Simulation summary

r2SCAN+rVV10 gives Sb(0001) on LiCl(110) (rock salt structure) an interface distance d<sub>int</sub> of 3.20 angstrom. r2SCAN predicts that hafnium titanium nitride (Hf<sub>3</sub>TiN<sub>4</sub>) (No. 166) has a G-modulus of 175 GPa and a Young's modulus E of 434 GPa. r2SCAN+rVV10 gives Fm-3m CrN(100) on I-42d CuInTe2(103) a separation work of 0.940 J m-2, a shortest interfacial contact distance of 1.95 angstrom and an interface dipole of -0.865 eV. r2SCAN+rVV10 gives Fm-3m YN(100) on F-43m GaP(100) a separation work of 1.20 J m-2, a shortest interfacial contact distance of 1.97 angstrom and an interface dipole of -1.86 eV. r2SCAN+rVV10 predicts that Cmmm Ta5B6(111) on Pm-3m YPt3(100) has a separation work of 4.59 J m-2, a shortest interfacial contact distance of 2.09 angstrom and a junction contact potential of -0.814 eV. r2SCAN+rVV10 with HSE06 band edges predicts that antimonene on SnS2 (remark: unreliable, as it has next to no gap; this method failed a lab check: barrier for holes) has a valence-band offset (SnS<sub>2</sub> minus antimonene) of -2.43 eV. r2SCAN+rVV10 predicts that orthorhombic Sn<sub>2</sub>S<sub>3</sub> (001) on tetragonal Ag<sub>4</sub>SiO<sub>4</sub> (101) has a separation work of 0.844 J m-2 and a shortest interfacial contact distance of 2.13 angstrom. r2SCAN+rVV10 with HSE06 band edges predicts that monoclinic La<sub>2</sub>SiO<sub>5</sub> (10-1)/tetragonal Cs<sub>2</sub>HgO<sub>2</sub> (110) has a valence-band offset (La<sub>2</sub>SiO<sub>5</sub> minus Cs<sub>2</sub>HgO<sub>2</sub>) of -0.965 eV and a conduction-band offset (La<sub>2</sub>SiO<sub>5</sub> minus Cs<sub>2</sub>HgO<sub>2</sub>) of 1.87 eV.